Relaxed structures from a DFT study of the reaction SiH3N(CH3)2* → N(CH3)2* + SiH3* on Co/Si-terminated CoSi(100) precovered with 3.4 CH2CHCH2 per nm²

They can include metastable forms and reference structures, such as a clean host or a free molecule. Learned potentials proposed many of the starting structures, and made any amorphous part.

A slab (C12Co48H20Si48), relaxed in rev-vdW-DF2 with the first 48 atoms held:
128
Lattice="12.4992 0 0 -3.1248 9.3744 0 0 0 25" pbc="T T F"
Co 0 2.219 6
Co 6.25 2.219 6
Co 3.125 5.344 6
Co 9.374 5.344 6
Co 0 8.469 6
Co 6.25 8.469 6
Si 0.983 0 6.055
Si 7.232 0 6.055
Si 4.107 3.125 6.055
Si 10.357 3.125 6.055
Si 0.983 6.25 6.055
Si 7.232 6.25 6.055
Si 4.687 0.58 6.874
Si 10.937 0.58 6.874
Co 2.468 1.562 6.929
Co 8.718 1.562 6.929
Si 1.562 3.704 6.874
Si 7.812 3.704 6.874
Co -0.657 4.687 6.929
Co 5.593 4.687 6.929
Si -1.562 6.829 6.874
Si 4.687 6.829 6.874
Co 2.468 7.812 6.929
Co 8.718 7.812 6.929
Co 4.687 2.468 8.21
Co 10.937 2.468 8.21
Co 1.562 5.593 8.21
Co 7.812 5.593 8.21
Co -1.562 8.718 8.21
Co 4.687 8.718 8.21
Si 0.58 1.562 8.264
Si 6.829 1.562 8.264
Si 3.704 4.687 8.264
Si 9.954 4.687 8.264
Si 0.58 7.812 8.264
Si 6.829 7.812 8.264
Co 5.344 0 9.139
Co 11.594 0 9.139
Si 3.125 0.983 9.084
Si 9.374 0.983 9.084
Co 2.219 3.125 9.139
Co 8.469 3.125 9.139
Si 0 4.107 9.084
Si 6.25 4.107 9.084
Co -0.906 6.25 9.139
Co 5.344 6.25 9.139
Si 3.125 7.232 9.084
Si 9.374 7.232 9.084
Co 0.025 2.241 10.417
Co 6.26 2.236 10.421
Co 3.141 5.346 10.425
Co 9.394 5.354 10.412
Co 0.015 8.489 10.416
Co 6.273 8.456 10.409
Si 0.988 0.001 10.499
Si 7.231 0.002 10.461
Si 4.107 3.121 10.507
Si 10.362 3.143 10.483
Si 0.977 6.243 10.493
Si 7.236 6.237 10.502
Si 10.945 0.571 11.273
Co 8.731 1.526 11.274
Si 7.823 3.684 11.294
Si -1.547 6.82 11.339
Si 4.72 6.797 11.299
Co 2.459 7.795 11.314
Co 8.736 7.777 11.327
Si 4.699 0.535 11.356
Co 2.472 1.544 11.363
Si 1.579 3.676 11.351
Co -0.66 4.686 11.357
Co 5.604 4.655 11.399
Co 4.739 8.72 12.527
Co 4.708 2.404 12.589
Co 10.992 2.482 12.555
Co 1.582 5.572 12.594
Co 7.842 5.566 12.595
Co -1.526 8.721 12.592
Si 0.622 1.545 12.841
Si 6.851 1.532 12.836
Si 3.73 4.615 12.85
Si 6.847 7.773 12.809
Si 9.973 4.714 12.864
Si 0.596 7.813 12.865
Co 8.526 3.034 13.343
Co 8.437 9.353 13.34
Si 9.47 0.924 13.416
Si 3.231 7.104 13.381
Co 2.263 3.017 13.523
Co -0.858 6.174 13.512
Co 5.337 6.186 13.529
Co 2.376 9.182 13.528
Si 6.384 3.947 13.618
Si 0.009 4.054 13.617
Si 9.42 7.219 13.588
Si 3.221 0.898 13.693
C 6.068 0.423 15.426
C -0.041 3.347 15.42
H 6.107 1.509 15.534
H -0.805 2.561 15.468
C 1.354 2.797 15.452
C 2.452 3.671 15.47
C 6.138 4.203 15.522
C 6.061 5.696 15.45
C -1.772 6.106 15.473
H 7.012 6.222 15.521
C -0.455 6.575 15.505
C 9.556 7.042 15.507
C 1.703 9.147 15.514
C 3.547 0.55 15.579
H 2.266 4.745 15.553
C 4.899 6.471 15.562
H 10.51 5.055 15.677
H -0.315 7.634 15.688
H 3.86 9.279 15.706
H 1.484 1.768 15.792
H 0.366 5.936 15.829
H 5.006 7.53 15.807
H 1.688 8.104 15.84
H 3.406 3.342 15.88
H 5.218 3.744 15.906
H 3.97 6.007 15.905
H 9.816 8.019 15.942
H 8.692 6.629 16.037
H 2.727 0.009 16.073
H 3.694 1.494 16.123
H 7 3.842 16.104
H -0.218 4.069 16.23
